Compound; Symmetry; Case; Functional; Formation energy E_f [eV]
C14H13N5OZn; P-1, #2; neutral missing hydrogen atom, 2i, frac. coords. 0.19 0.44 0.0, μ_H at the H-rich limit; r²SCAN+rVV10; 1.3
HfGe2; Cmcm; neutral Hf vacancy, Hf-rich; r²SCAN; 2.3